Compound & Case & Functional & Remark & Harmonic wavenumber [cm-1] \\
\hline
α-cristobalite SiO2(101) slab bearing 4.9 single silanols (≡Si-OH) per square nanometer of surface & band of the scissor of NH2 bonded to N (one mode per cell) at the reacting site after the step O-MoCl4* + N2H4 → O-MoCl3(NHNH2)* + HCl (earlier: MoCl5 binds at O-H and loses Cl as HCl), supercell cross-section 1.6 nm² & DFT (PBEsol) & such values missed their lab check in r2SCAN+rVV10; the product may have lower forms & 1591 \\